Computed values

According to BEEF-vdW, Al<sub>4</sub>GaP<sub>5</sub> (No. 82) has a directional harmonic mean hole mass ⟨1/m<sub>h</sub>*⟩⁻¹ of 0.337 m0.
At the r²SCAN level, In3Al2P5 (I-4m2) shows a directional harmonic mean hole mass ⟨1/m<sub>h</sub>*⟩⁻¹ of 0.272 m0.